* NbSbO5 in Cc: PBEsol theoretical density 5.91 g/cm3, energy above the lowest-energy combination of other phases -21 meV/atom
* InVTe2O8 in P21/c: r2SCAN+rVV10 E_form -1.74 eV per atom
* zinc azide in P21/c: r2SCAN+rVV10 bulk modulus K 29 GPa
* Zr2TiNi2 in Pnnm, point defect N_{i}: r2SCAN E_bind (single N interstitial) 4.39 eV, volume occupied by a single inserted N atom 0.9 Å^3, change in total magnetization of the cell upon insertion of one N atom 0.00 μB
* HfZr3O8 in I-42m: HSE06 calculated minimum vertical gap between the valence and conduction bands 5.88 eV
* Be11RhSe12 in C2, (116) surface: r2SCAN surface energy γ 0.32 J m⁻²
* B3S3Cl3 in P63/m: optB86b-vdW net magnetization 0.00 μB/atom
* GeIr2O6 in Cmmm, (010) surface: RPBE RPBE adsorption energy of O 3.43 eV
* Ru4Zn2Si3 in I4/mmm, (110) surface: r2SCAN (remark: on (110), with the saddle 0.76 eV below the gas) dissociative adsorption barrier of gas-phase H2 (r2SCAN) 0 eV
* Ti3VC4 in R-3m: r2SCAN theoretical density 5.14 g/cm3, energy above the lowest-energy combination of other phases 12 meV/atom, E_coh 7.02 eV per atom, Fermi-level density of states 0.29 per eV per atom
* TaNi5 in Cmmm: r2SCAN, from the Fermi surface ⟨ħω_p⟩ 3.51 eV
* Sr2HfTiO6 in P21/c: r2SCAN volume 12.8 Å³/atom